Simulation summary

[DFT-PBEsol] wurtzite GaN with As on 8.33% of the anion sites, stress-free, Ga48N44As4 cell (remark: not checked against measurements): longitudinal wave velocity along the c axis at constant electric displacement = 7.58 km/s